Computed values

crystal & symmetry & system & functional & work function [eV] \\
\hline
Al$_{2}$Ru$_{2}$LaB & No. 123 & (101)-oriented surface, terminated by half a layer of RuB over Al & r2SCAN meta-GGA & 4.11 \\
(101)-oriented DyB2C2 surface & P4/mbm & terminated by half a layer of Dy, with BC beneath & r2SCAN meta-GGA & 2.83 \\
InPd$_{4}$Mg$_{3}$ & No. 139 & (001)-oriented surface, terminated by 2 Pd over 2 Mg & r2SCAN meta-GGA & 4.44 \\
Ni$_{2}$LaAsN & No. 63 & (100)-oriented surface, terminated by Ni2LaAsN over Ni2LaAsN & r2SCAN meta-GGA & 3.83 \\
Bi2IrO6 & Pc & (010) surface, ending in O over O and O & r2SCAN meta-GGA & 5.96 \\
NiGe2 & Cmce & (001) surface, ending in 2 Ge over Ge & r2SCAN meta-GGA & 4.61 \\
CuLaSb$_{2}$ & No. 129 & (100)-oriented surface, terminated by CuLaSb2 over CuLaSb2 & r2SCAN+rVV10 & 3.81 \\
BaO$_{3}$ & No. 41 & (011)-oriented surface, terminated by half a layer of O over Ba & r2SCAN meta-GGA & 3.80 \\